Computed values

HfCrN2 (hafnium chromium nitride) (space group P-6m2, no. 187) / PBEsol / crystallographic density Dx: 10.99 g/cc / mean nearest-neighbour (NN) spacing: 2.102 Å / a-axis length: 2.862 Å / cell parameter along the c axis: 5.505 Å / average nearest-neighbor distance at the 6-coordinate Cr site: 2.050 Å
CoZnO2 (cobalt zinc oxide) (space group P3m1, no. 156), (0001) biaxial strain, ε = +1.2% / PBEsol / largest on-site spin moment: 2.517 μ_B / E_strained − E_unstrained: 1.954 meV per atom / average in-plane stress (tensile positive): 2.159 GPa
LaLuSc2O6 (lanthanum lutetium scandium oxide) (space group I-42m, no. 121) / SevenNet-0 (machine-learned potential) (remark: without LO-TO splitting) / top zone-centre optical mode: 747 1/cm
In2GaAlSb4 (indium gallium aluminum antimonide) (space group Pmm2, no. 25) / revTPSS (remark: doubtful: the gap is so narrow that the bands may be inverted) / me*: 0.02 m0